DFT results

formula & space group & case & method & remark & result \\
\hline
titanium manganese germanide (Ti7MnGe4) & C2/m, No. 12 & - & HSE06 hybrid DFT & - & N(E) within ~0.4 eV of EF 0.522 states/eV per atom \\
Al-Pd compound AlPd3 & R-3m, No. 166 & - & r2SCAN meta-GGA & - & N(E) within ~0.4 eV of EF 0.708 states/eV per atom; frequency of the highest optical mode at Γ in the computed cell 245.7 1/cm \\
Ca-Sc-Pt compound CaScPt2 & Amm2, No. 38 & - & r2SCAN meta-GGA & - & N(E) within ~0.4 eV of EF 0.481 states/eV per atom; frequency of the highest optical mode at Γ in the computed cell 236.2 1/cm \\
niobium tungsten ruthenium silicide (NbWRu6Si4) & I4/mmm, No. 139 & under an applied pressure of 2 GPa & r2SCAN meta-GGA & - & N(E) within ~0.4 eV of EF 0.458 states/eV per atom \\
C6MoSi4Ti & Pmm2, No. 25 & - & r2SCAN-L & - & N(E) within ~0.4 eV of EF 0.250 states/eV per atom \\
O2Sc6Se3Te & C2/m, No. 12 & - & GGA-PBEsol & - & N(E) within ~0.4 eV of EF 0.544 states/eV per atom; arithmetic mean of the Voigt and Reuss shear moduli 50.89 GPa; Hill-averaged Young's modulus 130.2 GPa; frequency of the highest optical mode at Γ in the computed cell 330.7 1/cm; Sc2SeTe–Sc2SeO mixing energy (R-3m endmembers as reference) 166.9 meV/atom; VRH Poisson's ratio 0.279 \\
SrRh2Sb2 & P3221 & - & r2SCAN+rVV10 & - & N(E) within ~0.4 eV of EF 0.331 states/eV per atom \\
nickel tungsten sulfide (NiWS4) & P2/c, No. 13 & - & r2SCAN meta-GGA & - & N(E) within ~0.4 eV of EF 0.556 states/eV per atom \\
L12 CrPd3 & Pm-3m & -0.5% uniaxial strain along [001] & r2SCAN+rVV10 & - & N(E) within ~0.4 eV of EF 1.091 states/eV per atom; maximum spin magnetic moment on a single atom 3.533 μ_B; strain energy Es 0.110 meV/atom; applied uniaxial stress (σ > 0 for tension) -0.510 GPa \\
Ni3O5Se & R3, No. 146 & - & optB88-vdW & - & N(E) within ~0.4 eV of EF 0.645 states/eV per atom; spin polarisation in the vicinity of the Fermi level -0.66 %; maximum spin magnetic moment on a single atom 0.399 μ_B \\
Pd-Mg compound Pd3Mg & R-3m, No. 166 & - & r2SCAN-L & - & N(E) within ~0.4 eV of EF 0.826 states/eV per atom \\
body-centered cubic Au & - & - & r2SCAN meta-GGA & - & N(E) within ~0.4 eV of EF 0.266 states/eV per atom \\
tungsten aluminum oxide (WAlO4) & P21/c, No. 14 & - & vdW-DF3-opt2 & - & N(E) within ~0.4 eV of EF 0.475 states/eV per atom \\
Ba-Cu-Ag compound Ba4CuAg7 & Fmm2, No. 42 & - & GGA-PBEsol & - & N(E) within ~0.4 eV of EF 0.442 states/eV per atom; arithmetic mean of the Voigt and Reuss shear moduli 17.46 GPa; Hill-averaged Young's modulus 45.74 GPa; frequency of the highest optical mode at Γ in the computed cell 150.9 1/cm; BaAg2–BaCu2 mixing energy (P6/mmm endmembers as reference) 5.265 meV/atom; VRH Poisson's ratio 0.310 \\
Sc-Ti-V-Ni compound Sc4TiVNi6 & C2/m, No. 12 & - & r2SCAN meta-GGA & - & N(E) within ~0.4 eV of EF 0.741 states/eV per atom \\
W2Ru6AlGa3 & I4mm & - & DFT-LDA & - & N(E) within ~0.4 eV of EF 0.571 states/eV per atom \\
yttrium hafnium zirconium phosphide (Y3Hf2ZrP6) & C2/m, No. 12 & - & r2SCAN meta-GGA & - & N(E) within ~0.4 eV of EF 0.343 states/eV per atom; frequency of the highest optical mode at Γ in the computed cell 352.7 1/cm; YHfP2–YZrP2 mixing energy (R-3m endmembers as reference) -0.392 meV/atom \\
Co-Mo compound CoMo3 & C2/m, No. 12 & - & r2SCAN meta-GGA & - & N(E) within ~0.4 eV of EF 0.761 states/eV per atom; spin polarisation in the vicinity of the Fermi level 5.08 %; frequency of the highest optical mode at Γ in the computed cell 261.6 1/cm; maximum spin magnetic moment on a single atom 1.853 μ_B \\
Ir4PdAuZn6 & I4/mmm & +2% uniaxial strain along [001] & GGA-PBEsol & - & N(E) within ~0.4 eV of EF 0.498 states/eV per atom; strain energy Es 2.072 meV/atom; applied uniaxial stress (σ > 0 for tension) 2.220 GPa \\
PtS5Se5Ti4 & P3m1, No. 156 & - & r2SCAN+rVV10 & - & N(E) within ~0.4 eV of EF 0.264 states/eV per atom \\
hafnium chromium nitride (Hf2CrN) & P-3m1, No. 164 & - & AM05 & - & N(E) within ~0.4 eV of EF 0.653 states/eV per atom; maximum spin magnetic moment on a single atom 2.063 μ_B \\
Mg-Sc-Zn compound MgSc2Zn & Cmmm, No. 65 & - & GGA-PBEsol & - & N(E) within ~0.4 eV of EF 0.944 states/eV per atom \\
tin carbide (Sn7C) & P-43m, No. 215 & - & MS0 & - & N(E) within ~0.4 eV of EF 0.346 states/eV per atom; mixing enthalpy (reference states: C and Sn, both in space group Fd-3m) 429.1 meV/atom \\
ruthenium platinum oxide (RuPtO4) & Cmmm, No. 65 & - & HSEsol & doubtful: the cells may be in different spin or electronic states, so their differences needn't come from the stated change & N(E) within ~0.4 eV of EF 0.262 states/eV per atom \\